Formula & Case & Functional & Remark & Initial-state N 1s binding-energy shift from the perfect crystal (one atom 1.3 Å from the defect's centre) [eV] & Initial-state N 1s binding-energy shift from the perfect crystal (one atom 2.2 Å from the defect's centre) [eV] & Initial-state N 1s binding-energy shift from the perfect crystal (mean over 2 atoms 2.6 Å from the defect's centre) [eV] & Initial-state N 1s binding-energy shift from the perfect crystal (mean over 2 atoms 3.2 Å from the defect's centre) [eV] & Initial-state N 1s binding-energy shift from the perfect crystal (one atom 3.6 Å from the defect's centre) [eV] & Initial-state N 1s binding-energy shift from the perfect crystal (one atom 4.6 Å from the defect's centre) [eV] \\
\hline
gallium nitride (GaN) & In$_{\mathrm{Ga}}$–Sn$_{\mathrm{Ga}}$ complex, net charge +1 e & r²SCAN & such values missed their lab check & 0.67 & 0.88 & 0.25 & 0.78 & 0.21 & 0.52 \\